Calculated properties

According to DFT-r2SCAN, an As_Si substituent at a Si dangling-bond site with three N back-bonds near the Si3N4/polar-GaN interfaces (GaN(000-1)/a-Si3N4, N face, interface 2, distance 1.0 Å into a-Si3N4) (remark: one site in one model; one charge is only metastable; includes a wider rearrangement of the stack; the same calculation in HSE06 missed its lab check) has a transition level above valence band of GaN (0/-2) of 2.76 eV.